compound, space group, theory, net magnetization [Bohr magnetons per atom]
ScMgRhPb, F-43m, r²SCAN, 0.0